Calculated properties

compound & space group & system & theory & remark & result \\
\hline
Ag$_{2}$HgSnS$_{2}$Se$_{2}$ & No. 42 & - & r2SCAN & doubtful: the gap is so narrow that the bands may be crossed or inverted & computed E$_{g}$ (direct) 0.038 eV \\
thortveitite (scandium disilicate) & No. 12 & +3% biaxial strain in the (100) plane, other dimensions held & DD-RSH-CAM & - & computed E$_{g}$ (direct) 8.585 eV \\
InAl$_{2}$P$_{3}$ & No. 156 & +0.5% biaxial strain in the (0001) plane & revM06 & - & computed E$_{g}$ (direct) 4.098 eV \\
Zn$_{5}$Se$_{3}$Te$_{2}$ & No. 44 & - & HSE06 & - & computed E$_{g}$ (direct) 1.969 eV; hole effective mass (harmonic mean over directions) 0.281 m_0 \\